Calculated properties

According to r²SCAN+rVV10, a 5-atom Mn cluster on TiN(111), with a full layer of NH in the places of the next N (lowest flat-lying form) (remark: an idealized termination) has a minimum Mn–Mn distance within the cluster of 2.90 Å, a shortest adsorbate–N(surface) distance of 2.11 Å, a net Bader charge of the cluster of 3.74 e, a net Hirshfeld spin moment of the cluster of 5.1 Bohr magnetons and a cluster–support adhesion energy, E$_{adh}$ (gas-phase cluster fixed in the adsorbed geometry as reference, positive for binding) of 8.79 eV.